Pb2TeSe (P4/mmm) by revPBE (remark: doubtful: it includes the strain energy of another functional's geometry) => E$_{mix}$ (ref. PbSe and PbTe, both Fm$\bar{3}$m) 33.73 meV atom⁻¹